Crystal, Space group, System, Method, Remark, Result
Ru(10-10) with one top-layer Ru atom replaced by Cl, -, Cl does not stay on-site when relaxed, r2SCAN+rVV10 on rescaled rev-vdW-DF2 geometries, "the same calculation in rev-vdW-DF2 missed its lab check on pure metals; metastable, as the impurity lies lower away from the site", "substitution energy ΔE_sub (Cl source: HCl gas minus 0.5 H2, Ru sink: solid Ru) -0.60 eV; energy change on moving the impurity to this site from an equivalent site 4.6 Å below the surface -5.24 eV"
an extra Cu atom in hydrogenated amorphous silicon carbonitride (SiCN:H) with 21% H, -, "charge -1, mean over cells' lowest sites", r2SCAN, this method missed its lab check; the glass is a bond-switching model; the guest binds to a flaw of the glass in some cells, NN distance around Cu 1.62 Å
single gas-phase pair of neutral Ti and Y atoms, -, "energy: CM frame, scattering: classical, potential: repulsive part, state: lowest found", scalar-relativistic MP2, "not checked against measurements; less sure, as one determinant describes the pair poorly; far from CCSD(T), as second order isn't enough", diffusion cross section at 100 eV 3.97 Å²; diffusion cross section at 300 eV 2.47 Å²; diffusion cross section at 1000 eV 1.30 Å²; diffusion cross section at 3000 eV 0.637 Å²
"La-doped m-Hf0.5Zr0.5O2 (P21/c), 18.8 cat% La, with 4.69% compensating O vacancies", -, "relaxed lattice parameters and positions (zero stress), one Hf13Zr13La6O61 SQS, no configurational averaging", r2SCAN+rVV10, not checked against measurements; the polar phase is strongly distorted, energy relative to the polar orthorhombic Pca2_1 phase 29.2 meV per formula unit
(1 0 2) Rh2Si surface, Pnma, "outer planes as cut: Rh/Rh/Rh/Rh at depths of 0.0/0.5/0.9/1.1 Å, axes: 5.5 × 3.9 × 7.4 Å", RPBE//rev-vdW-DF2, not checked against measurements, surface formation energy (at mid-range chemical potentials) 2.48 J m-2
wurtzite GaN, P63mc, "W_i defect, charge +3, spin 1/2, about Cs symmetry, nucleus: N with 4 Ga at 1.94 to 2.08 Å and 1 W at 2.48 Å, 2.48 Å from the atom with the most spin", r2SCAN on HSE06 geometries, -, ¹⁴N nuclear quadrupole coupling constant 0.16 MHz; Voronoi spin population of the atom 0.006 electrons
Al-doped HfO2/SiO2 on Si(001), -, Hf atom (bonded to 7 O at 2.02 to 2.44 Å; 1.8 Å into the amorphous HfO2 from the SiO2/HfO2 interface nearest the channel's lower face) in a stack, HSE06, one small model of the interface, q_IAO(Hf) in the ground state 1.62 e
F_i in a-In-Ga-Zn-O (In:Ga:Zn = 2:2:1), -, "fluoride site in the -1 state, F–cation distances 2.05 Å (Zn), 2.25 Å (In), 2.30 Å (In), E_F at the CB edge, vs. ½F2", HISS, a learned potential made the glass; not checked against measurements; one site in one model, E_f (q = -1) -4.46 eV
amorphous Si3N4 with surface densities of 4.3 NH2 and 4.3 NH per nm², -, "reaction N-H* + SiMe2(NMe2)2 → N-SiMe2(NMe2)* + HNMe2 (SiMe2(NMe2)2 = bis(dimethylamino)dimethylsilane), 10 Pa gas pressure, 1.16 nm² cell", transition-state theory on HSE06-D3(BJ)//r2SCAN+rVV10, r2SCAN+rVV10 missed its lab check on sticking probabilities; its edge-sharing tetrahedra may be unusually reactive; one patch of a glass that a learned potential made; the slab has a lower form, "common logarithm of the net per-site reaction rate in s⁻¹ at 150 °C, competition from other reactions ignored -11.1; common logarithm of the net per-site reaction rate in s⁻¹ at 250 °C, competition from other reactions ignored -9.6; common logarithm of the net per-site reaction rate in s⁻¹ at 350 °C, competition from other reactions ignored -8.5; common logarithm of the net per-site reaction rate in s⁻¹ at 450 °C, competition from other reactions ignored -7.7"
"CCN(a) → CN(a) + C(a), CoSi(100), Co/Si termination", -, -, optB88-vdW//rev-vdW-DF2, the same calculation in rev-vdW-DF2 missed its lab check, activation barrier relative to the adsorbed reactant 1.67 eV
wurtzite AlN, -, "v_Al defect, charge -2, spin 1/2, about Cs symmetry, nucleus: Al with 4 N at 1.80 to 1.93 Å, 4.98 Å from the atom with the most spin, mean of 2 alike", r2SCAN on HSE06 geometries, the isotropic part lacks core polarization, isotropic component of the aluminum-27 hyperfine interaction -1.32 MHz; axial hyperfine coupling constant b of ²⁷Al with A∥ = a + 2b 0.49 MHz
"wz-GaN:Ca,Sn with 12.5% Ca and 12.5% Sn as percentages of all cation sites", -, "relaxed lattice parameters and positions (zero stress), one Ga36Ca6Sn6N48 SQS, no configurational averaging", r2SCAN+rVV10, this method missed its lab check, ε_xx^∞ (x ⊥ c) 5.89; high-frequency dielectric constant parallel to the c axis 6.06